{"formula": "Fe₂Co₅Ge", "sg": "Pbam", "case": "Al atom occupying a Ge lattice site, sublattice concentration 1/4", "xc": "PBEsol", "remark": "doubtful: it relaxed to a cell whose proportions differ from the given one's by over 8%", "density of states within about 0.4 eV of the Fermi energy [states/eV per atom]": 1.025, "spin polarisation of the electronic states near the Fermi level [%]": -15.11, "total spin magnetic moment of the cell [Bohr magnetons]": 42.95, "largest atomic spin magnetic moment [Bohr magnetons]": 2.535}
{"formula": "SnAt2", "sg": "P63mc", "case": "sheet, 2 layers", "xc": "rVV10", "valence band maximum below the vacuum level [eV]": 5.54}
{"formula": "Mn2Fe5Co", "sg": "P-6m2", "case": "(11-20) surface, 4.9 Å film", "xc": "MACE-MPA-0 (machine-learned potential)", "specific surface energy [J/m²]": 2.58}
{"formula": "orthorhombic platinum silicide", "sg": "Pnma", "case": "Ag atom occupying a Pt lattice site, sublattice concentration 1/16", "xc": "r²SCAN", "ΔE_sub [eV]": 2.44}